compound	symmetry	theory	result
Ca3 Se4 Sn1	#221	r²SCAN+rVV10	density 4.42 g/cm³; energy above competing phases 14 meV/atom; cohesive energy 4.47 eV/atom
Be1 O9 Si4	#9	HSE06	volume 13.6 Å³ per atom